Computed values

[HSE06 on r2SCAN geometries] underdense amorphous InGaZnO4 of density 5.24 g/cm³, Zn atom (bonded to 4 O; 3.06 Å from the defect) at interstitial H (charge -1; as H on metal; nearest metals Zn at 1.6 Å, Zn at 2.6 Å, Ga at 2.7 Å, Zn at 3.1 Å and In at 3.1 Å) (remark: such values missed their lab check; a learned potential made the glass; usually not the lowest form at this charge): ⁶⁷Zn quadrupole coupling constant (C_Q) = -25.4 MHz